* Ta3P6TeO24 (R3): DFT (r2SCAN) electric field gradient (EFG) Vzz at tellurium nuclei -6.72 ×10²¹ V/m², Te quadrupolar asymmetry parameter ηQ 0.00
* ZrPd2Au (I4/mmm): DFT (r2SCAN) electric field gradient (EFG) Vzz at zirconium nuclei -2.06 ×10²¹ V/m², Zr quadrupolar asymmetry parameter ηQ 0.00, absolute value of the nuclear quadrupole coupling constant of zirconium 8.77 MHz, max. NQR freq. (Zr) 2.63 MHz, electric field gradient (EFG) Vzz at palladium nuclei 1.65 ×10²¹ V/m², Pd quadrupolar asymmetry parameter ηQ 0.00